First-principles data

Within HSE06@PBE, orthorhombic CdPbZr2S6 [Pmm2, orthorhombic] is found to have a theoretical VBM–CBM gap of 1.74 eV.